Simulation summary

crystal	system	functional	remark	infrared intensity per cell for polarization perpendicular to the surface [km/mol]
Si(100)-(2×1), with one OH and one H on each dimer, and every OH on the same side of the row	band of the antisymmetric Hf-Cl stretch of Cl bonded to Hf (one mode per cell) at the reacting site after the step O-H* + HfCl4 → O-HfCl3* + HCl, 1.2 nm² cell	rev-vdW-DF2	not checked against measurements; the product may have lower forms; less sure, as it couples to atoms that were held	5.1
amorphous SiO2 with 4.1 OH per nm²	band of the bend of OH bonded to Si (mixed with the Si-O stretch of OH bonded to Si; motion of the slab's own bonds; the higher in wavenumber of 2 such; one mode per cell) at the reacting site before the step O-H* + SiH2I2 → O-SiH2I* + HI, 1.5 nm² cell	r2SCAN+rVV10	not checked against measurements; one small patch, and a learned potential made the glass; less sure, as it couples to atoms that were held	79